{"formula": "monoclinic HfVO4", "sg": "C2/m", "case": "(1 1 0) slab", "xc": "r²SCAN", "γ_surf [J/m^2]": 0.9}
{"formula": "monoclinic AgCd2InS4", "sg": "Cm", "case": "(0 0 1) slab", "xc": "r²SCAN+rVV10", "γ_surf [J/m^2]": 0.5}
{"formula": "corundum-type indium(III) oxide", "case": "(10-14) slab", "xc": "r²SCAN", "γ_surf [J/m^2]": 1.5}
{"formula": "monoclinic Cu2ZnGeTeS3", "sg": "Cm", "case": "(0 0 1) slab", "xc": "r²SCAN", "remark": "may be polar", "γ_surf [J/m^2]": 0.9}
{"formula": "ZrNi15Sn4", "sg": "P4/mmm", "case": "(112) surface, no spin", "xc": "r²SCAN", "γ_surf [J/m^2]": 1.9}
{"formula": "ZrMn6GaSn5", "sg": "P-6m2", "case": "(10-10) surface", "xc": "r²SCAN", "γ_surf [J/m^2]": 1.0}
{"formula": "tetragonal SrCo4B4", "sg": "P4_2/n", "case": "(1 1 0) slab", "xc": "r²SCAN", "γ_surf [J/m^2]": 1.7}
{"formula": "cubic Sr3CaO4", "sg": "Pm-3m", "case": "(1 0 0) slab", "xc": "r²SCAN", "γ_surf [J/m^2]": 0.6}
{"formula": "tetragonal Mg2Cd3TeS4", "sg": "I-4m2", "case": "(1 0 1) slab", "xc": "r²SCAN", "remark": "may be polar", "γ_surf [J/m^2]": 0.5}
{"formula": "Ti2MoC2", "sg": "C2/m", "case": "(101) surface", "xc": "r²SCAN", "γ_surf [J/m^2]": 2.2}
{"formula": "monoclinic FeSiB", "sg": "C2/m", "case": "(1 1 -2) slab", "xc": "r²SCAN", "γ_surf [J/m^2]": 2.0}
{"formula": "monoclinic C12TeF10 (bis(pentafluorophenyl) telluride)", "sg": "P2_1", "case": "(1 1 -1) slab", "xc": "r²SCAN+D4", "γ_surf [J/m^2]": 0.1}